First-principles data

According to DFT (r2SCAN), N at the hcp Ru Σ7 (21-30)[0001] symmetric tilt GB (most favorable segregation site, 1 solute per 0.61 nm²) has a shortest N-Ru distance from the solute of 1.93 Å, a QTAIM charge of the N solute of -1.04 e and a Voronoi polyhedral volume of the N solute atom of 10.3 Å^3.